Calculated properties

transition-state theory on ωB97M-V//r²SCAN+rVV10 predicts that the reaction O-H* + AlMe2(OiPr) → O-AlMe(OiPr)* + CH4 (AlMe2(OiPr) = isopropoxodimethylaluminium) on OH-terminated amorphous SiO2 (4.1 OH nm⁻²) (1.45 nm² cell, gas at 10 Pa) (remark: r2SCAN+rVV10 missed its lab check on sticking probabilities; one patch of a glass that a learned potential made; the adsorbed and transition states count from slightly different forms of the surface; the slab has a lower form; with estimated vibrations) has a log₁₀ of the net reaction rate per surface site (s⁻¹) at 150 °C, side reactions ignored of 3.0, a log₁₀ of the net reaction rate per surface site (s⁻¹) at 250 °C, side reactions ignored of 4.2, a log₁₀ of the net reaction rate per surface site (s⁻¹) at 350 °C, side reactions ignored of 3.6 and a log₁₀ of the net reaction rate per surface site (s⁻¹) at 450 °C, side reactions ignored of 2.7.
transition-state theory on rev-vdW-DF2//r²SCAN+rVV10 predicts that the reaction Mo(CO)6 → Mo(CO)6* (between the inhibitors) at a full inhibitor layer of (dimethylamino)trimethylsilane (bound by SiMe3(NMe2) → SiC5H14N* + ½ H2; 2.0 per nm²) on pristine W(110) (1.48 nm² cell, gas at 10 Pa) (remark: not checked against measurements; from a constrained structure, not a true saddle; the inhibitors move aside, over an unknown barrier; the top may be a constrained point on the way into the layer; with estimated vibrations) has a log₁₀ of the net reaction rate per surface site (s⁻¹) at 150 °C, side reactions ignored of -0.2, a log₁₀ of the net reaction rate per surface site (s⁻¹) at 250 °C, side reactions ignored of -0.6 and a log₁₀ of the net reaction rate per surface site (s⁻¹) at 350 °C, side reactions ignored of -0.8.